Computed values

DFT-r2SCAN predicts that SrLaRh2Ga4 [Amm2] has a CIELAB lightness L* of 76, a CIELAB a* of 4, a b* coordinate in CIELAB colour space of 1 and a metric chroma C*ab of 4.
DFT-HSE06 gives Bi3AmRu4O14 [R-3m] a calculated smallest direct gap of 1.01 eV.